Calculations on lithium tantalate (LiTaO3) [Cmcm] with GGA-PBE yield an energy relative to the R3c phase of 148.0 meV atom⁻¹.